Fe2CoPd [P-6m2] was studied in DFT (LDA) (remark: doubtful: it includes the strain energy of another functional's geometry), where its heat of formation equals 0.15 eV/atom.
GaSbSe₂Te [No. 8] was studied in r2SCAN+D3(BJ), where its calculated density equals 5.623 g/cc, its mean distance to the closest neighbouring atom equals 2.635 Å, its lattice constant a equals 6.949 Å, its b lattice parameter equals 4.007 Å, its c equals 10.39 Å and its interaxial angle β in the conventional cell equals 103.0 °.
MoS₄Ta [No. 187] (-1.5% uniaxial strain along [0001]) was studied in r2SCAN-L, where its density of states N(E) averaged over approximately E_F ± 0.2 eV equals 0.414 states/eV per atom.
Within DFT (r2SCAN), Al₅IrPdSr [No. 44] is found to have a heat of formation of -0.70 eV/atom.